B3LYP-D4/C-PCM with no outer waters gives [FeCl3(OH)]2− in water (tetrahedral, quintet) a minimum bond length r_min(Fe–Cl) of 2.362 Å, a maximum Fe–Cl bond length of 2.409 Å and a d(Fe–OH) of 1.943 Å.